Q: What does HISS give for BaAl2S4 (I422)?
A: The mean electron effective mass is 0.60 m_e.

Task: estimate the HSE06 hybrid DFT result for AuKRbSb (P2$_1$/m).
Answer: mean electron effective mass 0.36 m_e

Task: estimate the r2SCAN+rVV10 result for Ge$_2$P$_2$Te$_5$ (P$\bar{3}$m1) (remark: doubtful: the gap is so narrow that the bands may be inverted).
Answer: mean electron effective mass 0.05 m_e

Q: What does HSE06 hybrid DFT give for CaCsF$_4$Tl (I4mm)?
A: The mean electron effective mass is 0.77 m_e.

Task: estimate the r2SCAN meta-GGA result for PbS$_2$Se$_2$Sn$_5$Te$_2$ (Amm2) (remark: doubtful: the gap is so narrow that the bands may be inverted).
Answer: mean electron effective mass 0.18 m_e

Task: estimate the r2SCAN meta-GGA result for F$_4$InSc (C2/c) (remark: doubtful).
Answer: mean electron effective mass 2.31 m_e

Q: What does DFT (PBEsol) give for Cd$_2$SeTe$_5$Zn$_4$ (P3m1) (remark: doubtful: the gap is so narrow that the bands may be inverted)?
A: The mean electron effective mass is 0.07 m_e.

Q: What does r2SCAN meta-GGA give for O$_3$SrZn$_2$ (Immm)?
A: The mean electron effective mass is 0.30 m_e.